Calculated properties

formula	space group	system	theory	remark	result
CuRhZrSi2	I-4m2, tetragonal	(100) face, 3.7 Å film	SG4	doubtful: it includes the strain energy of another functional's geometry	surface energy 2.30 J/m²
PdRh2Y5	Fmmm, orthorhombic	neutral antisite Y on the Rh sublattice, 32-atom cell	PBEsol	doubtful: it relaxed to a cell whose proportions differ from the given one's by over 8%	density of states within about 0.4 eV of the Fermi level 1.006 states/eV per atom
NbFeGe	Pnma	(010) surface, 9.5 Å film	r2SCAN	doubtful: the reference from which the result counts may be unsound	surface energy 1.69 J/m²
MoSi2-type AlAu2	-	(101) face, 15.6 Å film	r2SCAN	-	density of states within about 0.2 eV of the Fermi level 0.220 states/eV per atom
GaHgCdLiTe4	I-4, tetragonal	-	PBEsol	-	formation energy -0.43 eV per atom
Nb3HfC2N2	Cm, monoclinic	(010) face, 4.6 Å film	optB88-vdW	-	work function 4.07 eV
In3Sc4N7	Imm2, orthorhombic	neutral missing N atom (site 1 of 7), 28-atom cell	r2SCAN	-	mean outward shift of the defect site's first shell of neighbours 0.018 Å; largest shift of a host atom 0.098 Å
VNb2Se4	C2/m, monoclinic	(010) face, 8.6 Å film	r2SCAN	not the ground state	work function 4.53 eV
GaNiPt4	Cmmm, orthorhombic	(010) face, 11.1 Å film	PBEsol+DMFT	-	largest lasting moment of a d shell in the paramagnet 0.447 μB; largest instantaneous moment of a d shell 1.076 μB; mass enhancement of the quasiparticles 1.441
strontium nickelate	P6_3mc, hexagonal	-	PET-OMAD-S+D3(BJ) (machine-learned potential)	-	elastic constant C11 182.9 GPa; elastic constant C12 59.40 GPa; elastic constant C13 24.33 GPa; elastic constant C33 207.3 GPa; elastic constant C44 -4.18 GPa
La3Al2Ge4	C2/m	-	PET-OMAD-S (machine-learned potential)	-	shear modulus (Hill average) 24.90 GPa; Young's modulus (Hill average) 66.77 GPa; highest zone-centre vibration of the computed cell 298.2 cm⁻¹; Poisson's ratio (Hill average) 0.341; longitudinal speed of sound in a polycrystal 4.069 km/s; transverse speed of sound in a polycrystal 1.999 km/s
Al5GaP6	P-4m2, tetragonal	Ge dopant on an Al site (site 3 of 3), 1 in 20	HSE06	doubtful: it includes the strain energy of another functional's geometry	substitution energy 2.36 eV